Computed values

AuSbSO2F6 (P21/c)
functional: DFT-r2SCAN
compression modulus: 9 GPa

GdK3Br3Cl3 (P21)
functional: r2SCAN+rVV10
compression modulus: 17 GPa

Cu3IrY4 (Pmm2)
functional: DFT-r2SCAN
compression modulus: 80 GPa

Nb3C (Pmmn)
functional: DFT-r2SCAN
compression modulus: 206 GPa

TmAgTe2 (P-421m)
functional: DFT-r2SCAN
compression modulus: 48 GPa

CuIrZr4 (I422)
functional: DFT-r2SCAN
compression modulus: 132 GPa

V3Ti3Ge5 (C2/m)
functional: DFT-r2SCAN
compression modulus: 150 GPa

cubic ZrN
functional: DFT-PBEsol
compression modulus: 271 GPa
measured: bulk modulus = 249 GPa (cubic rocksalt)